Calculated properties

| crystal | symmetry | case | functional | remark | polycrystalline longitudinal elastic wave velocity vl [km s⁻¹] | polycrystalline shear wave velocity [km s⁻¹] | θD^el [K] | expt. |
|---|---|---|---|---|---|---|---|---|
| Co4SiGe | Pmn21 | - | DFT-r2SCAN | - | 6.418 | 3.441 | 516.0 | - |
| Cu (copper) | Fm-3m, #225 | - | MEAM (force field) | - | 4.856 | 2.399 | 352.3 | longitudinal speed of sound 5010 m/s (298 K, rolled), transverse speed of sound 2250 m/s, or 2.25 km/s (polycrystal, ultrasonic), Debye temperature 310 K (fcc, X-ray diffraction) |
| Ba2CaWO6 (barium calcium tungsten oxide) | Fm-3m, #225 | - | MACE-MPA-0 (machine-learned potential) | - | 5.429 | 3.077 | 408.8 | - |
| Ca2NF (calcium nitride fluoride) | Fd-3m, #227 | - | PET-MAD-S 1.6 (machine-learned potential) | - | 6.830 | 4.122 | 545.4 | - |
| FeCo5 | Cmmm, #65 | - | DFT-PBEsol | - | 6.381 | 3.363 | 510.2 | - |
| BaSrZn6In | P-3m1, #164 | 100% unlike-species pairs, P-3m1 ordering | DFT-PBEsol | - | 3.223 | 1.435 | 174.1 | - |
| K4IrS4 | C2/m, #12 | - | DFT-PBEsol | not the ground state | 3.322 | 1.791 | 196.0 | - |
| PtTe2 (platinum ditelluride) | Pa-3, #205 | - | DFT-r2SCAN | - | 3.688 | 1.686 | 194.7 | - |